DFT results

With DFT (PBEsol), we obtain for LiNbS3 [R-3] a calculated direct band gap of 1.071 eV.